Relaxed structures from a DFT study of Cl on C's site at the Si core of the Frank partial of vacancy type in SiC (P63mc)

They can include metastable forms and reference structures, such as a clean host or a free molecule. Learned potentials proposed many of the starting structures, and made any amorphous part.

The defect in the perfect supercell (C383ClSi384, net moment 1 μB), relaxed in r2SCAN:
768
Lattice="15.992 -20.1532 0 15.992 20.1532 0 0 0 12.3107" pbc="T T T"
Cl 15.988 -18.301 -0.001
Si 15.991 -15.132 0.012
C 10.658 -13.224 0.002
C 15.992 -13.235 0
C 21.327 -13.223 0
Si 14.215 -12.589 0.003
Si 19.553 -12.586 0.001
C 8.883 -10.7 0.001
C 14.216 -10.696 0
C 19.548 -10.694 0.001
Si 10.659 -10.073 0.001
Si 15.992 -10.07 0.001
Si 21.325 -10.074 0
C 10.661 -8.186 0
C 15.992 -8.184 0.001
C 21.323 -8.186 0
Si 7.108 -7.559 0
Si 12.438 -7.555 0.001
Si 17.769 -7.554 0.001
Si 23.1 -7.557 0
C 7.11 -5.665 -0.001
C 12.438 -5.661 0
C 17.769 -5.66 0
C 23.099 -5.663 0
Si 5.334 -5.045 -0.001
Si 10.662 -5.038 0
Si 15.992 -5.037 0.001
Si 21.322 -5.038 0
Si 26.65 -5.045 -0.001
C 10.662 -3.15 0
C 21.322 -3.15 0
C 26.65 -3.156 -0.001
C 15.992 -3.149 0
Si 8.886 -2.52 -0.001
Si 14.216 -2.519 0
Si 19.545 -2.519 0
Si 24.873 -2.519 0
C 8.887 -0.625 -0.001
C 14.216 -0.625 0
C 19.544 -0.625 0
C 24.874 -0.625 0
Si 10.664 -0.001 -0.001
Si 15.992 -0.001 0
Si 21.321 -0.001 0.001
Si 26.651 0.001 0.005
C 10.667 1.887 -0.001
C 15.992 1.887 0
C 21.319 1.888 0.001
Si 12.442 2.518 0
Si 17.768 2.518 0.001
Si 23.096 2.518 0.004
Si 28.414 2.516 0.006
C 7.115 4.41 -0.001
C 12.441 4.412 0
C 17.768 4.412 0.001
C 23.096 4.414 0.002
C 28.427 4.416 0.005
Si 5.338 5.04 -0.001
Si 10.665 5.036 0
Si 15.992 5.035 0
Si 21.32 5.036 0.001
Si 26.645 5.039 0.005
C 10.663 6.925 0
C 15.992 6.923 0
C 21.321 6.925 0.001
Si 8.886 7.556 0
Si 14.215 7.553 0
Si 19.545 7.554 0
Si 24.872 7.558 0.002
C 14.215 9.448 0
C 19.545 9.449 0
C 8.885 9.451 0
Si 10.661 10.072 0
Si 15.992 10.069 -0.001
Si 21.323 10.072 0
C 10.66 11.96 -0.001
C 15.992 11.958 -0.001
C 21.324 11.96 -0.001
Si 12.436 12.587 -0.001
Si 17.77 12.585 -0.001
C 12.436 14.482 -0.001
C 13.317 -13.201 1.541
C 18.663 -13.206 1.545
Si 11.539 -12.583 1.542
Si 16.881 -12.587 1.541
C 11.545 -10.691 1.54
C 16.88 -10.694 1.538
C 22.212 -10.699 1.539
Si 7.994 -10.077 1.539
Si 13.325 -10.072 1.54
Si 18.659 -10.072 1.54
C 7.996 -8.188 1.539
C 13.326 -8.185 1.539
C 18.657 -8.185 1.54
C 23.988 -8.189 1.539
Si 9.773 -7.556 1.539
Si 15.103 -7.554 1.54
Si 20.435 -7.555 1.539
Si 25.764 -7.561 1.538
C 9.774 -5.662 1.539
C 15.104 -5.66 1.539
C 20.434 -5.661 1.539
C 25.763 -5.667 1.538
Si 7.998 -5.04 1.539
Si 13.327 -5.037 1.539
Si 18.657 -5.037 1.539
Si 23.987 -5.039 1.539
C 2.675 -3.167 1.538
C 7.998 -3.152 1.538
C 23.987 -3.151 1.539
C 29.31 -3.168 1.544
C 13.327 -3.15 1.539
C 18.657 -3.149 1.539
Si 6.223 -2.523 1.54
Si 11.551 -2.519 1.538
Si 16.88 -2.518 1.539
Si 22.21 -2.519 1.539
Si 27.53 -2.527 1.542
C 0.898 -0.668 1.544
C 6.224 -0.631 1.54
C 11.552 -0.625 1.538
C 16.88 -0.625 1.539
C 22.209 -0.625 1.539
C 27.533 -0.638 1.541
Si 2.679 -0.015 1.54
Si 8 -0.001 1.539
Si 13.328 -0.001 1.539
Si 18.656 -0.001 1.539
Si 23.986 0.001 1.541
Si 29.302 -0.012 1.542
C 29.251 1.84 1.511
C 8.01 1.888 1.542
C 13.329 1.887 1.539
C 18.656 1.887 1.539
C 23.985 1.888 1.54
Si 4.473 2.527 1.524
Si 9.781 2.518 1.54
Si 15.105 2.517 1.539
Si 20.432 2.518 1.54
C 4.456 4.425 1.547
C 9.778 4.413 1.539
C 15.104 4.412 1.539
C 20.432 4.413 1.54
C 25.759 4.417 1.542
Si 8.001 5.036 1.538
Si 13.328 5.035 1.539
Si 18.657 5.035 1.539
Si 23.984 5.037 1.541
C 7.998 6.926 1.539
C 13.327 6.924 1.539
C 18.657 6.924 1.539
C 23.984 6.927 1.54
Si 6.223 7.56 1.54
Si 11.551 7.554 1.539
Si 16.88 7.553 1.539
Si 22.209 7.556 1.54
C 11.55 9.449 1.538
C 16.881 9.448 1.538
C 22.21 9.451 1.539
Si 7.997 10.075 1.539
Si 13.326 10.07 1.538
Si 18.657 10.07 1.539
C 13.326 11.959 1.538
C 18.658 11.959 1.538
Si 15.103 12.585 1.538
Si 20.436 12.589 1.538
C 15.102 14.48 1.538
C 20.438 14.483 1.538
Si 13.321 15.098 1.542
Si 18.663 15.098 1.539
C 15.088 -15.695 1.56
Si 13.302 -15.077 1.552
Si 18.675 -15.083 1.558
C 2.7 1.854 1.583
Si 25.767 2.519 1.553
Si 16.893 17.583 1.556
Si 14.748 -17.418 2.148
C 16.047 -18.316 3.109
Si 17.775 -17.643 3.082
C 17.768 -15.736 3.074
Si 15.994 -15.078 3.101
C 10.651 -13.214 3.08
C 15.997 -13.201 3.086
C 21.327 -13.219 3.081
Si 14.212 -12.584 3.084
Si 19.552 -12.584 3.085
C 8.88 -10.696 3.079
C 14.214 -10.692 3.08
C 19.548 -10.692 3.081
Si 10.658 -10.073 3.08
Si 15.992 -10.071 3.08
Si 21.325 -10.073 3.079
C 10.66 -8.185 3.079
C 15.992 -8.184 3.078
C 21.323 -8.186 3.078
Si 7.108 -7.559 3.078
Si 12.438 -7.555 3.079
Si 17.769 -7.553 3.079
Si 23.1 -7.557 3.078
C 7.109 -5.665 3.078
C 12.439 -5.661 3.078
C 17.769 -5.66 3.078
C 23.099 -5.663 3.077
Si 5.334 -5.044 3.078
Si 10.662 -5.038 3.078
Si 15.992 -5.037 3.078
Si 21.322 -5.038 3.078
Si 26.65 -5.046 3.078
C 5.334 -3.157 3.077
C 10.663 -3.15 3.077
C 26.648 -3.16 3.079
C 15.992 -3.149 3.078
C 21.322 -3.15 3.078
Si 3.561 -2.527 3.081
Si 8.886 -2.52 3.077
Si 14.216 -2.519 3.078
Si 19.545 -2.518 3.078
Si 24.874 -2.519 3.078
C 3.558 -0.634 3.078
C 8.888 -0.626 3.077
C 14.216 -0.625 3.077
C 19.544 -0.625 3.078
C 24.874 -0.625 3.079
C 30.204 -0.631 3.078
Si 5.337 0.002 3.077
Si 10.664 -0.001 3.078
Si 15.992 -0.001 3.078
Si 21.321 -0.001 3.078
Si 26.651 0.01 3.082
C 5.35 1.89 3.081
C 10.668 1.887 3.079
C 15.992 1.887 3.078
C 21.319 1.887 3.078
C 26.65 1.896 3.091
Si 7.12 2.518 3.081
Si 12.442 2.518 3.078
Si 17.768 2.518 3.078
Si 23.096 2.517 3.079
Si 28.476 2.539 3.108
C 7.116 4.415 3.079
C 12.441 4.412 3.078
C 17.768 4.412 3.078
C 23.096 4.413 3.079
C 28.406 4.437 3.086
Si 5.342 5.044 3.084
Si 10.665 5.036 3.078
Si 15.992 5.035 3.078
Si 21.321 5.036 3.079
Si 26.638 5.048 3.085
C 10.663 6.925 3.078
C 15.992 6.923 3.078
C 21.321 6.925 3.079
Si 8.886 7.556 3.078
Si 14.216 7.553 3.077
Si 19.545 7.554 3.078
Si 24.87 7.563 3.08
C 14.215 9.448 3.077
C 19.545 9.449 3.078
C 8.885 9.451 3.078
Si 10.661 10.072 3.077
Si 15.992 10.069 3.077
Si 21.322 10.073 3.078
C 10.66 11.96 3.077
C 15.992 11.958 3.077
C 21.323 11.961 3.078
Si 12.437 12.588 3.078
Si 17.77 12.587 3.078
C 12.435 14.481 3.079
C 17.77 14.482 3.077
Si 15.991 15.098 3.081
C 15.989 16.985 3.083
Si 14.211 17.627 3.079
Si 15.994 20.14 3.086
Si 15.044 -17.613 4.568
C 15.106 -15.715 4.636
Si 13.322 -15.11 4.62
Si 18.66 -15.115 4.617
C 13.323 -13.218 4.622
C 18.66 -13.222 4.618
Si 11.545 -12.591 4.619
Si 16.886 -12.58 4.624
C 11.548 -10.696 4.618
C 16.883 -10.689 4.62
C 22.213 -10.698 4.618
Si 7.994 -10.076 4.618
Si 13.325 -10.072 4.619
Si 18.66 -10.069 4.619
C 7.996 -8.188 4.617
C 13.326 -8.184 4.618
C 18.658 -8.183 4.618
C 23.988 -8.189 4.616
Si 9.773 -7.556 4.617
Si 15.103 -7.554 4.617
Si 20.435 -7.554 4.617
Si 25.764 -7.561 4.617
C 9.774 -5.662 4.617
C 15.104 -5.66 4.617
C 20.434 -5.66 4.617
C 25.763 -5.667 4.617
Si 7.997 -5.04 4.616
Si 13.327 -5.037 4.617
Si 18.657 -5.037 4.617
Si 23.987 -5.039 4.617
C 2.667 -3.159 4.616
C 7.998 -3.152 4.616
C 23.986 -3.152 4.617
C 29.316 -3.158 4.616
C 13.328 -3.15 4.617
C 18.657 -3.149 4.617
Si 6.222 -2.521 4.616
Si 11.551 -2.519 4.616
Si 16.88 -2.518 4.617
Si 22.209 -2.519 4.617
Si 27.535 -2.524 4.615
C 0.892 -0.64 4.617
C 6.222 -0.627 4.615
C 11.552 -0.625 4.616
C 16.88 -0.625 4.617
C 22.207 -0.625 4.617
C 27.531 -0.636 4.616
Si 2.665 0.002 4.612
Si 8 -0.001 4.616
Si 13.329 -0.001 4.616
Si 18.656 -0.001 4.617
Si 23.984 0.001 4.616
Si 29.304 -0.008 4.632
C 2.676 1.891 4.619
C 8.006 1.887 4.619
C 13.33 1.887 4.616
C 18.655 1.887 4.617
C 23.977 1.888 4.62
Si 4.451 2.519 4.615
Si 9.78 2.518 4.617
Si 15.105 2.518 4.617
Si 20.431 2.518 4.617
Si 25.756 2.519 4.616
C 4.446 4.417 4.617
C 9.778 4.413 4.617
C 15.105 4.412 4.617
C 20.432 4.412 4.617
C 25.755 4.416 4.622
Si 8.002 5.037 4.617
Si 13.329 5.035 4.616
Si 18.656 5.035 4.617
Si 23.982 5.037 4.62
C 7.999 6.927 4.617
C 13.328 6.924 4.616
C 18.656 6.924 4.617
C 23.984 6.927 4.618
Si 6.224 7.561 4.618
Si 11.551 7.554 4.616
Si 16.88 7.553 4.616
Si 22.209 7.556 4.618
C 11.55 9.449 4.616
C 16.881 9.447 4.616
C 22.21 9.451 4.617
Si 7.997 10.076 4.617
Si 13.327 10.07 4.616
Si 18.657 10.071 4.616
C 13.326 11.958 4.616
C 18.658 11.959 4.616
Si 15.102 12.586 4.616
Si 20.435 12.591 4.616
C 15.101 14.48 4.617
C 20.435 14.485 4.616
Si 13.324 15.107 4.616
Si 18.659 15.107 4.616
Si 16.883 17.625 4.621
C 29.279 1.85 4.671
Si 15.987 -20.146 6.145
C 15.982 -18.26 6.139
Si 17.761 -17.633 6.146
C 17.77 -15.735 6.156
Si 15.995 -15.1 6.16
C 10.658 -13.225 6.157
C 15.996 -13.211 6.163
C 21.326 -13.224 6.155
Si 14.215 -12.589 6.157
Si 19.55 -12.592 6.156
C 8.883 -10.7 6.156
C 14.215 -10.695 6.158
C 19.548 -10.697 6.156
Si 10.66 -10.075 6.156
Si 15.992 -10.07 6.158
Si 21.325 -10.074 6.156
C 10.661 -8.187 6.156
C 15.992 -8.183 6.157
C 21.323 -8.186 6.156
Si 7.108 -7.559 6.156
Si 12.438 -7.555 6.156
Si 17.769 -7.553 6.156
Si 23.1 -7.557 6.155
C 7.108 -5.664 6.155
C 12.439 -5.661 6.156
C 17.769 -5.659 6.156
C 23.099 -5.663 6.155
Si 5.332 -5.042 6.154
Si 10.662 -5.038 6.155
Si 15.992 -5.037 6.156
Si 21.322 -5.038 6.155
Si 26.651 -5.043 6.155
C 5.332 -3.153 6.154
C 10.663 -3.151 6.155
C 21.321 -3.15 6.156
C 26.65 -3.155 6.155
C 15.992 -3.149 6.156
Si 3.557 -2.521 6.152
Si 8.887 -2.52 6.154
Si 14.216 -2.519 6.155
Si 19.545 -2.519 6.156
Si 24.873 -2.52 6.155
C 3.556 -0.626 6.152
C 8.889 -0.626 6.154
C 14.216 -0.625 6.155
C 19.543 -0.625 6.156
C 24.871 -0.626 6.157
C 30.21 -0.638 6.158
Si 5.334 0 6.153
Si 10.665 -0.001 6.155
Si 15.992 -0.001 6.155
Si 21.319 -0.001 6.156
Si 26.647 0.001 6.153
C 5.338 1.888 6.155
C 10.669 1.887 6.155
C 15.993 1.887 6.155
C 21.315 1.887 6.157
C 26.629 1.889 6.164
Si 7.115 2.517 6.155
Si 12.443 2.518 6.155
Si 17.768 2.518 6.156
Si 23.091 2.518 6.156
Si 28.406 2.504 6.166
C 7.112 4.413 6.155
C 12.442 4.412 6.155
C 17.768 4.412 6.156
C 23.093 4.414 6.158
C 28.422 4.408 6.16
Si 5.335 5.038 6.154
Si 10.666 5.036 6.155
Si 15.992 5.035 6.155
Si 21.319 5.036 6.157
Si 26.648 5.037 6.157
C 10.664 6.925 6.155
C 15.992 6.923 6.155
C 21.32 6.925 6.156
Si 8.888 7.557 6.155
Si 14.216 7.553 6.155
Si 19.544 7.554 6.156
Si 24.874 7.557 6.156
C 14.215 9.447 6.155
C 19.545 9.449 6.155
C 8.886 9.452 6.155
Si 10.662 10.073 6.155
Si 15.992 10.069 6.155
Si 21.322 10.073 6.156
C 10.661 11.961 6.155
C 15.992 11.957 6.154
C 21.323 11.962 6.155
Si 12.437 12.59 6.154
Si 17.769 12.588 6.154
C 12.436 14.484 6.154
C 17.769 14.482 6.154
Si 15.992 15.103 6.154
C 15.991 16.989 6.154
Si 14.216 17.626 6.154
Si 15.094 -17.632 7.647
C 15.101 -15.735 7.695
Si 13.319 -15.114 7.69
Si 18.664 -15.113 7.689
C 13.325 -13.224 7.696
C 18.661 -13.222 7.695
Si 11.547 -12.594 7.694
Si 16.886 -12.583 7.695
C 11.549 -10.699 7.695
C 16.883 -10.692 7.698
C 22.214 -10.697 7.693
Si 7.995 -10.078 7.694
Si 13.326 -10.073 7.695
Si 18.66 -10.07 7.695
C 7.996 -8.189 7.694
C 13.326 -8.185 7.695
C 18.658 -8.183 7.694
C 23.988 -8.189 7.694
Si 9.773 -7.557 7.695
Si 15.103 -7.554 7.695
Si 20.435 -7.554 7.694
Si 25.764 -7.56 7.693
C 9.774 -5.663 7.694
C 15.104 -5.66 7.695
C 20.434 -5.661 7.694
C 25.763 -5.666 7.693
Si 7.997 -5.04 7.693
Si 13.327 -5.037 7.695
Si 18.657 -5.037 7.695
Si 23.986 -5.04 7.694
C 2.666 -3.157 7.69
C 7.999 -3.152 7.693
C 23.985 -3.152 7.694
C 29.315 -3.159 7.691
C 13.328 -3.15 7.694
C 18.657 -3.149 7.695
Si 6.223 -2.521 7.691
Si 11.551 -2.519 7.694
Si 16.88 -2.518 7.695
Si 22.208 -2.519 7.694
Si 27.538 -2.522 7.691
C 0.889 -0.63 7.687
C 6.223 -0.627 7.691
C 11.553 -0.625 7.693
C 16.88 -0.625 7.695
C 22.206 -0.626 7.695
C 27.537 -0.627 7.693
Si 2.668 0.001 7.69
Si 8.001 -0.001 7.692
Si 13.329 -0.001 7.694
Si 18.656 -0.001 7.695
Si 23.982 -0.001 7.694
Si 29.312 -0.003 7.683
C 2.667 1.89 7.685
C 8.007 1.887 7.691
C 13.331 1.887 7.694
C 18.654 1.887 7.695
C 23.973 1.887 7.697
C 29.309 1.888 7.7
Si 4.45 2.519 7.693
Si 9.78 2.518 7.692
Si 15.105 2.518 7.694
Si 20.43 2.518 7.695
Si 25.743 2.52 7.692
C 4.447 4.416 7.693
C 9.779 4.413 7.693
C 15.105 4.412 7.694
C 20.431 4.412 7.696
C 25.756 4.415 7.697
Si 8.002 5.037 7.692
Si 13.329 5.035 7.694
Si 18.656 5.035 7.695
Si 23.981 5.038 7.696
C 8 6.927 7.693
C 13.328 6.924 7.694
C 18.656 6.924 7.695
C 23.985 6.927 7.695
Si 6.224 7.562 7.692
Si 11.551 7.554 7.694
Si 16.88 7.553 7.694
Si 22.209 7.556 7.695
C 11.55 9.449 7.694
C 16.881 9.447 7.694
C 22.21 9.45 7.694
Si 7.998 10.076 7.694
Si 13.326 10.07 7.693
Si 18.657 10.07 7.694
C 13.326 11.958 7.693
C 18.658 11.959 7.693
Si 15.102 12.585 7.692
Si 20.435 12.591 7.693
C 15.1 14.479 7.69
C 20.435 14.486 7.693
Si 13.324 15.105 7.691
Si 18.659 15.107 7.691
Si 16.882 17.626 7.684
C 15.992 -18.274 9.199
Si 17.778 -17.632 9.218
C 17.771 -15.735 9.234
Si 16.001 -15.097 9.216
C 10.658 -13.224 9.235
C 15.993 -13.217 9.234
C 21.328 -13.219 9.229
Si 14.213 -12.59 9.232
Si 19.554 -12.583 9.227
C 8.883 -10.7 9.233
C 14.215 -10.697 9.234
C 19.549 -10.692 9.232
Si 10.66 -10.075 9.233
Si 15.992 -10.071 9.235
Si 21.326 -10.073 9.232
C 10.661 -8.187 9.233
C 15.992 -8.184 9.234
C 21.323 -8.186 9.233
Si 7.108 -7.56 9.233
Si 12.438 -7.555 9.234
Si 17.769 -7.554 9.233
Si 23.1 -7.557 9.233
C 7.109 -5.666 9.232
C 12.438 -5.662 9.233
C 17.769 -5.66 9.233
C 23.099 -5.663 9.233
Si 5.334 -5.045 9.231
Si 10.662 -5.038 9.233
Si 15.992 -5.037 9.233
Si 21.322 -5.038 9.233
Si 26.65 -5.044 9.231
C 5.335 -3.157 9.23
C 10.663 -3.151 9.232
C 21.321 -3.15 9.233
C 26.65 -3.154 9.231
C 15.992 -3.149 9.233
Si 3.562 -2.527 9.224
Si 8.887 -2.52 9.232
Si 14.216 -2.519 9.233
Si 19.544 -2.519 9.233
Si 24.872 -2.521 9.232
C 3.56 -0.635 9.225
C 8.889 -0.626 9.231
C 14.216 -0.625 9.233
C 19.543 -0.625 9.234
C 24.871 -0.627 9.233
C 30.204 -0.634 9.228
Si 5.339 0.002 9.229
Si 10.665 -0.001 9.232
Si 15.992 -0.001 9.233
Si 21.319 -0.001 9.234
Si 26.645 -0.003 9.23
C 5.35 1.89 9.226
C 10.669 1.887 9.231
C 15.992 1.887 9.233
C 21.316 1.887 9.235
C 26.631 1.886 9.231
Si 7.12 2.519 9.227
Si 12.443 2.518 9.232
Si 17.768 2.518 9.234
Si 23.09 2.518 9.235
Si 28.393 2.522 9.21
C 7.117 4.415 9.23
C 12.441 4.412 9.232
C 17.768 4.412 9.234
C 23.094 4.413 9.235
C 28.42 4.416 9.234
Si 5.343 5.045 9.225
Si 10.665 5.036 9.232
Si 15.992 5.035 9.233
Si 21.319 5.036 9.234
Si 26.641 5.041 9.234
C 10.663 6.925 9.232
C 15.992 6.923 9.233
C 21.321 6.925 9.234
Si 8.887 7.556 9.232
Si 14.215 7.553 9.233
Si 19.544 7.554 9.233
Si 24.873 7.558 9.234
C 14.215 9.448 9.232
C 19.546 9.449 9.233
C 8.885 9.451 9.233
Si 10.661 10.072 9.232
Si 15.992 10.069 9.232
Si 21.323 10.072 9.233
C 10.66 11.96 9.232
C 15.992 11.958 9.231
C 21.323 11.961 9.232
Si 12.436 12.587 9.231
Si 17.77 12.587 9.231
C 12.435 14.481 9.229
C 17.769 14.482 9.23
Si 15.99 15.095 9.226
C 15.988 16.984 9.22
Si 14.211 17.62 9.226
Si 15.986 20.136 9.213
Si 14.951 -17.545 10.508
C 0.899 -0.668 10.744
C 2.692 1.854 10.713
Si 16.894 17.58 10.744
C 15.092 -15.731 10.758
Si 13.3 -15.098 10.776
Si 18.678 -15.08 10.755
C 13.324 -13.219 10.774
C 18.663 -13.205 10.767
Si 11.543 -12.59 10.774
Si 16.881 -12.589 10.775
C 11.549 -10.697 10.773
C 16.881 -10.696 10.774
C 22.213 -10.698 10.772
Si 7.995 -10.078 10.772
Si 13.326 -10.073 10.773
Si 18.659 -10.072 10.772
C 7.996 -8.19 10.772
C 13.326 -8.186 10.773
C 18.657 -8.185 10.772
C 23.988 -8.189 10.772
Si 9.773 -7.557 10.772
Si 15.103 -7.554 10.773
Si 20.435 -7.555 10.772
Si 25.764 -7.561 10.771
C 9.774 -5.663 10.771
C 15.103 -5.66 10.772
C 20.434 -5.661 10.772
C 25.763 -5.666 10.771
Si 7.998 -5.04 10.771
Si 13.327 -5.037 10.772
Si 18.657 -5.037 10.772
Si 23.987 -5.04 10.772
C 2.675 -3.168 10.766
C 7.999 -3.153 10.771
C 23.986 -3.151 10.772
C 29.31 -3.169 10.762
C 13.327 -3.15 10.772
C 18.657 -3.15 10.772
Si 6.223 -2.523 10.768
Si 11.551 -2.519 10.771
Si 16.88 -2.519 10.772
Si 22.209 -2.519 10.772
Si 27.533 -2.526 10.77
C 6.225 -0.631 10.766
C 11.552 -0.625 10.771
C 16.88 -0.625 10.772
C 22.208 -0.625 10.772
C 27.537 -0.629 10.771
Si 2.681 -0.017 10.761
Si 8.001 -0.001 10.769
Si 13.328 -0.001 10.772
Si 18.656 -0.001 10.773
Si 23.984 -0.001 10.773
Si 29.308 -0.017 10.759
C 8.01 1.887 10.766
C 13.329 1.887 10.772
C 18.655 1.887 10.773
C 23.979 1.887 10.772
C 29.286 1.881 10.753
Si 4.471 2.529 10.782
Si 9.782 2.518 10.769
Si 15.105 2.517 10.772
Si 20.431 2.518 10.774
Si 25.751 2.52 10.776
C 4.456 4.426 10.76
C 9.778 4.413 10.771
C 15.104 4.412 10.772
C 20.432 4.413 10.773
C 25.759 4.415 10.774
Si 8.001 5.036 10.771
Si 13.328 5.035 10.772
Si 18.656 5.035 10.773
Si 23.982 5.037 10.774
C 7.999 6.926 10.771
C 13.327 6.924 10.772
C 18.656 6.924 10.772
C 23.985 6.926 10.773
Si 6.223 7.56 10.771
Si 11.551 7.554 10.771
Si 16.88 7.553 10.772
Si 22.209 7.556 10.772
C 11.55 9.449 10.771
C 16.88 9.448 10.771
C 22.21 9.45 10.772
Si 7.997 10.076 10.772
Si 13.326 10.07 10.771
Si 18.657 10.07 10.771
C 13.326 11.958 10.771
C 18.658 11.959 10.771
Si 15.103 12.584 10.77
Si 20.437 12.588 10.771
C 15.102 14.48 10.768
C 20.438 14.482 10.77
Si 13.321 15.096 10.766
Si 18.663 15.097 10.768
C 17.793 -15.699 12.308
C 5.334 -3.156 12.309
Si 3.56 -2.529 12.308
C 30.185 -0.671 12.303
C 3.559 -0.632 12.306
Si 5.349 -0.006 12.308
C 5.371 1.87 12.307
C 26.64 1.89 12.308
Si 7.13 2.512 12.309
Si 2.367 2.705 12.306
C 17.771 14.481 12.309
Si 15.992 15.09 12.308
C 15.991 16.989 12.306
Si 14.187 17.581 12.308
Si 15.99 19.789 12.301
